TASK gives a Ge dangling bond (backed by two Si and one Ge) with N in place of the Ge near the interface of SiO2 on relaxed Si0.75Ge0.25(001) (z = 0.9 Å into Si0.75Ge0.25, with z = 0 at interface 1) (remark: one site in one model; shallow levels aren't counted) a stable charge state for E_F from E_V to E_C in Si0.75Ge0.25 of 0.00 e.
DFT-HSE06 gives In on Si's site near the interface of pseudomorphic Si0.75Ge0.25 on Si(001) (2.1 Å into the Si0.75Ge0.25 from interface 1, at a site bonded to 4 Si) (remark: one site in one model; shallow levels aren't counted) a stable charge state for E_F from E_V to E_C in Si0.75Ge0.25 of -1 e.
TASK predicts that interstitially incorporated O close to where the HfO2/SiO2 stack meets a strained Si0.75Ge0.25(001) layer pseudomorphic to Si (0.9 Å into amorphous SiO2 from interface 1, the upper Si0.75Ge0.25(001) face against SiO2, bonded to 2 Si at charge 0 and to 2 Si at charge -2) (remark: one site in one model; shallow levels aren't counted; the defect moves or rebonds away from this site; its depth differs with its charge) has a stable charge state for E_F from E_V to E_C in Si0.75Ge0.25 of -2 e.